{"formula": "ZnMnSnO4", "sg": "Imma", "xc": "r2SCAN+U", "stiffness coefficient c44 [GPa]": 85.8, "stiffness coefficient c55 [GPa]": 67.9, "stiffness coefficient c66 [GPa]": 45.5}
{"formula": "LiMnRuO6", "sg": "#5", "xc": "r2SCAN", "ΔE to next VB (same spin) [eV]": 0.37}
{"formula": "BaAu10Al2", "sg": "#69", "xc": "r2SCAN", "ΔE_f [eV atom⁻¹]": -0.37}
{"formula": "Co7(TeO3)4Br6", "sg": "#15", "xc": "r2SCAN+U", "bromine 4p occupation number per atom": 5.6, "bromine 4p band centre (filled states only, valence band top at zero) [eV]": -1.53, "oxygen 2p occupation number per atom": 5.1, "oxygen 2p band centre (filled states only, valence band top at zero) [eV]": -3.48}
{"formula": "MgCrB4", "sg": "#191", "xc": "r2SCAN", "plasma frequency [eV]": 3.35, "rms Fermi velocity ⟨v_F²⟩^(1/2) [×10⁵ m/s]": 3.73, "ρλ [×10⁻¹⁶ Ω m²]": 16.9, "lowest free-carrier plasma energy [eV]": 1.19, "max. plasma freq. [eV]": 4.02, "resistivity × MFP along the best axis [×10⁻¹⁶ Ω m²]": 11.8}
{"formula": "Ni8IrPt2", "sg": "#2", "xc": "r2SCAN", "first-neighbor distance r(Ni–Ni) [Å]": 2.47, "Ni–Pt nearest-neighbor distance [Å]": 2.53, "Ni–Ir nearest-neighbor distance [Å]": 2.54}
{"formula": "Pt2Cu2ZnGa2", "sg": "C2/m", "xc": "r2SCAN", "platinum 5d occupation number per atom": 9.1, "occupied Pt 5d band centre relative to E_F [eV]": -3.87, "copper 3d occupation number per atom": 9.7, "occupied Cu 3d band centre relative to E_F [eV]": -3.24, "zinc 3d occupation number per atom": 10, "occupied Zn 3d band centre relative to E_F [eV]": -7.84}
{"formula": "Mg3Pd4Al2", "sg": "#164", "xc": "r2SCAN", "λ_dip (reflectance) [nm]": 460, "reflectivity at the dip [%]": 30}
{"formula": "Ca2Ru3Ir2B4", "sg": "#69", "xc": "r2SCAN", "ε_2^inter(3 eV)": 11, "ε_2^inter(5 eV)": 7.4}
{"formula": "C8H13I2NO", "sg": "#4", "xc": "r2SCAN+rVV10", "nitrogen 2p occupation number per atom": 3.6, "nitrogen 2p band centre (filled states only, valence band top at zero) [eV]": -7.41, "iodine 5p occupation number per atom": 5.3, "iodine 5p band centre (filled states only, valence band top at zero) [eV]": -0.78}
{"formula": "Mg2IrP", "sg": "#38", "xc": "r2SCAN", "real permittivity ε′ at 633 nm": -2.8, "imaginary part of the relative permittivity at 633 nm": 16}
{"formula": "MoP4O12", "sg": "#2", "xc": "r2SCAN+U", "site-averaged Mo spin moment (incl. induced contributions) [μ_B]": 2}